Simulation summary

An interstitial molybdenum atom in stibnite Sb2S3 was studied in DD-RSH-CAM (remark: this charge state isn't settled), where its nearest-neighbour distance dNN of Mo (neighbour: S), charge +6 equals 2.14 Å, its nearest-neighbour distance dNN of Mo (neighbour: S), charge +5 equals 2.16 Å, its nearest-neighbour distance dNN of Mo (neighbour: S), charge +3 equals 2.45 Å, its nearest-neighbour distance dNN of Mo (neighbour: S), charge -2 equals 2.43 Å and its nearest-neighbour distance dNN of Mo (neighbour: S), charge -3 equals 2.46 Å.